Simulation summary

Formula, System, Theory, Remark, Stable charge with the Fermi level at the VBM of 4H-SiC [e], Stable charge with the Fermi level at the CBM of 4H-SiC [e]
O vacancy near the interface of SiO₂ on both polar faces of 4H-SiC, "depth 5.3 Å in a-SiO₂ from interface 2 with the C face (000-1) of 4H-SiC, site with 2 Si neighbours", HISS, one site in one model; shallow levels aren't counted, 2, 0.00